{"compound": "InGa2AlO6", "space_group": "P1", "method": "DFT-HSE06", "atomic volume [Å³ per atom]": 10.3}
{"compound": "AgScTe2", "space_group": "P-4m2", "method": "DFT-r2SCAN", "computed lowest direct band-gap energy E_dir [eV]": 1.966}